Li5AgS3 [C2/c] by r2SCAN shifted to the HSE06 gap -> refractive index along a* (λ = 589 nm) 2.16, refractive index n along [010] at λ = 589 nm 2.18, RI at 589 nm (along c) 2.20
ordered RbMg0.5Zn0.5F3 [P4/mmm] by r2SCAN shifted to the HSE06 gap -> real part of the refractive index at 589 nm with the electric field perpendicular to c 1.48, RI at 589 nm (along c) 1.49
RbAgO2 [Cmcm] by r2SCAN shifted to the HSE06 gap -> real part of the refractive index for E ∥ a at 589 nm 1.60, refractive index n along [010] at λ = 589 nm 2.15, RI at 589 nm (along c) 2.38
Cs4IrO4 [I4/m] by r2SCAN+rVV10 shifted to the HSE06 gap -> real part of the refractive index at 589 nm with the electric field perpendicular to c 2.13, RI at 589 nm (along c) 1.92
C6H8Cl2N4 [C2/c] by r2SCAN+rVV10 shifted to the HSE06 gap -> RI at 589 nm (close to the ab-plane normal) 1.55, index of refraction at 589 nm along a principal axis tilted 4° from a 1.82, refractive index n along [010] at λ = 589 nm 1.93
C19H14IN [P-1] by r2SCAN+rVV10 shifted to the HSE06 gap -> n(589 nm) at 57° from c 1.71, index of refraction at 589 nm along a principal axis tilted 24° from a 2.12, refractive index at 589 nm in a direction 29° from the b axis 2.28
Na2Hg(CO3)2 [R-3] by r2SCAN shifted to the HSE06 gap -> real part of the refractive index at 589 nm with the electric field perpendicular to c 1.82, RI at 589 nm (along c) 1.63
K2Zn3(SeO3)4 [C2/c] by r2SCAN shifted to the HSE06 gap -> index of refraction at 589 nm along a principal axis tilted 30° from a 1.70, n(589 nm) at 27° from c 1.80, refractive index n along [010] at λ = 589 nm 1.81
FeMoO4F [P4/nmm] by r2SCAN+U shifted to the HSE06 gap -> real part of the refractive index at 589 nm with the electric field perpendicular to c 2.19, RI at 589 nm (along c) 1.99
C12H14Cl4N4O2Pt [P-1] by r2SCAN shifted to the HSE06 gap + spin-orbit coupling -> refractive index at 589 nm in a direction 28° from the b axis 1.77, index of refraction at 589 nm along a principal axis tilted 28° from a 2.00, n(589 nm) at 9° from c 2.15
C10H16Cl3N5Os [C2/c] by r2SCAN+rVV10 shifted to the HSE06 gap -> index of refraction at 589 nm along a principal axis tilted 42° from a 1.79, n(589 nm) at 43° from c 1.84, refractive index n along [010] at λ = 589 nm 1.89
NaHSO4 [P21/c] by r2SCAN shifted to the HSE06 gap -> RI at 589 nm (close to the ab-plane normal) 1.51, refractive index n along [010] at λ = 589 nm 1.52, index of refraction at 589 nm along a principal axis tilted 8° from a 1.53; vs observed: NaHSO4 (triclinic, P-1): refractive index = 1.459 (at 589 nm, single value)
CsCaP3O9 [Pnma] by r2SCAN shifted to the HSE06 gap -> real part of the refractive index for E ∥ a at 589 nm 1.54, refractive index n along [010] at λ = 589 nm 1.52, RI at 589 nm (along c) 1.53
beta-calcium chromite by r2SCAN+U shifted to the HSE06 gap -> real part of the refractive index for E ∥ a at 589 nm 2.12, refractive index n along [010] at λ = 589 nm 2.18, RI at 589 nm (along c) 2.15
Sr4SiP4 [P42/nmc] by r2SCAN+rVV10 shifted to the HSE06 gap -> real part of the refractive index at 589 nm with the electric field perpendicular to c 3.46, RI at 589 nm (along c) 3.25
Ta(NH3)3F5 [P21/c] by r2SCAN+rVV10 shifted to the HSE06 gap -> refractive index along a* (λ = 589 nm) 1.59, RI at 589 nm (along c) 1.60, refractive index n along [010] at λ = 589 nm 1.60
K2AgCuCl4 [Imma] by r2SCAN+rVV10 shifted to the HSE06 gap -> real part of the refractive index for E ∥ a at 589 nm 1.71, refractive index n along [010] at λ = 589 nm 1.71, RI at 589 nm (along c) 1.79
SrAl2B28 [P1] by r2SCAN shifted to the HSE06 gap -> n(589 nm) at 43° from c 3.15, refractive index at 589 nm in a direction 40° from the b axis 3.15, index of refraction at 589 nm along a principal axis tilted 43° from a 3.21
aluminium niobate [C2/m] by r2SCAN shifted to the HSE06 gap -> refractive index n along [010] at λ = 589 nm 1.96, index of refraction at 589 nm along a principal axis tilted 4° from a 2.04, RI at 589 nm (close to the ab-plane normal) 2.07
Dy3GaO6 [Cmc21] by r2SCAN shifted to the HSE06 gap -> real part of the refractive index for E ∥ a at 589 nm 1.94, refractive index n along [010] at λ = 589 nm 1.93, RI at 589 nm (along c) 1.96
strontium nitride iodide [R-3m] by r2SCAN+rVV10 shifted to the HSE06 gap -> real part of the refractive index at 589 nm with the electric field perpendicular to c 2.32, RI at 589 nm (along c) 2.39
CuRhSe2 [R-3m] by r2SCAN shifted to the HSE06 gap -> real part of the refractive index at 589 nm with the electric field perpendicular to c 4.40, RI at 589 nm (along c) 4.50
K3ErSb2O6 [P-3m1] by r2SCAN shifted to the HSE06 gap -> real part of the refractive index at 589 nm with the electric field perpendicular to c 1.94, RI at 589 nm (along c) 1.85
Rb8Ni3O8 [C2/m] by r2SCAN+U shifted to the HSE06 gap -> refractive index n along [010] at λ = 589 nm 1.62, index of refraction at 589 nm along a principal axis tilted 43° from a 1.82, n(589 nm) at 26° from c 1.95